First-principles data

Crystal & Space group & Theory & ΔE (vs. P42/m phase) [meV per atom] \\
\hline
PtSe & P6₃/mmc, #194 & PET-MAD-S 1.6 (machine-learned potential) & 333.4 \\